First-principles data

InNb3(PO4)6 (R3) was studied in DFT (r2SCAN), where its volume equals 14.3 Å³/atom.
Mobile electrons in ordered BeSnAs1.5P0.5 (C2, No. 5) was studied in r2SCAN with spin–orbit coupling (remark: The undoped crystal's own electrons and holes change the coefficient by 10 μV/K or more up to 10¹⁸ per cm³ at 900 K, and the second set's often at heavier doping and lower temperature too. Those values hang on the gap, and on giving electrons and holes the same relaxation time. r2SCAN usually makes a gap too narrow. HSE06 gives these bands a gap of 1.26 eV), where its thermopower S with 1e+18 carriers/cm³ at room temperature equals -444 uV/K, its thermopower S with 1e+19 carriers/cm³ at room temperature equals -251 uV/K, its thermopower S with 1e+20 carriers/cm³ at room temperature equals -93 uV/K and its thermopower S with 1e+21 carriers/cm³ at room temperature equals -50 uV/K.
Within r2SCAN+U, MgFeScO4 (Imma) (at 600 K) is found to have a 50% quantile of the κL-weighted phonon frequency distribution of 89 cm-1 and a 90% quantile of the κL-weighted phonon frequency distribution of 239 cm-1.
Within HSE06 with spin–orbit coupling, holes in GeP7 (P21/c) is found to have a thermopower S with 1e+18 carriers/cm³ at 600 K of 535 uV/K, a thermopower S with 1e+19 carriers/cm³ at 600 K of 338 uV/K, a thermopower S with 1e+20 carriers/cm³ at 600 K of 157 uV/K and a thermopower S with 1e+21 carriers/cm³ at 600 K of 41 uV/K.